Calculated properties

At the hybrid DFT (HSE06) level, the magnesium–magnesium complex (MgHf–MgHf) in ordered Hf₀.₅Zr₀.₅O₂ in Pc (an ordered alloy) (remark: the host may rearrange around Mg_Hf–Mg_Hf(-2); Mg_Hf–Mg_Hf(-4) can rearrange into a lower defect; Mg_Hf–Mg_Hf(-4) may not be converged) shows a transition level (−2/−4) above Ev of 1.99 eV and a transition level (−2/−4) below Ec of 3.59 eV.
According to hybrid DFT (HSE06), O vacancy in CaAg2O4 in I41/a has a double donor level (+2/+1) above Ev of 0.46 eV, a double donor level (+2/+1) below Ec of 2.02 eV, a donor level (+1/0) above Ev of 1.24 eV, a donor level (+1/0) below Ec of 1.24 eV, an acceptor level (0/−1) above Ev of 2.03 eV and an acceptor level (0/−1) below Ec of 0.45 eV.